First-principles data

Task: estimate the r2SCAN result for Ca2Au3Sb (Pmm2).
Answer: volume 23.3 Å³/atom

Q: What does HSE06 give for CdMg15O16 (#166)?
A: The volume is 9.5 Å³/atom.

Q: What does r2SCAN give for TcAl15Cu8Ag8S32 (#81)?
A: The volume is 19.7 Å³/atom.

Q: What does r2SCAN give for AuPd2Th5 (#140)?
A: The volume is 26.5 Å³/atom.

Q: What does r2SCAN give for Li2Mg3Ti5O3N5F2 (P4/mmm)?
A: The volume is 9.2 Å³/atom.

Task: estimate the r2SCAN result for Hg2Mg10B18O39 (#156).
Answer: volume 9.3 Å³/atom

Task: estimate the PBEsol result for Zr8Ti4In4C6Bi3As (P-3m1).
Answer: volume 18.1 Å³/atom

Task: estimate the r²SCAN+U result for Cu2RaO4 (#128).
Answer: volume 16.7 Å³/atom